DFT results

Formula  System  Functional  Remark  Direction-averaged clamped-strain static permittivity  Average high-frequency dielectric constant ε_∞  Long-axis (a) static dielectric constant, strain-clamped  Static dielectric tensor component ε_22 at constant strain  ε_cc(0) at fixed strain, c being the polar axis
La-doped polar orthorhombic (Pca2_1) ZrO2 with La on 6.25% of cation sites, compensating vacancies on 1.56% and uncompensated vacancies on 3.12% of the O sites  no applied stress, one SQS realization with cell contents Zr30La2O61  r²SCAN  not checked against measurements; the gap is narrow, which makes responses unsure  27.4  5.79  22.8  28.4  31.1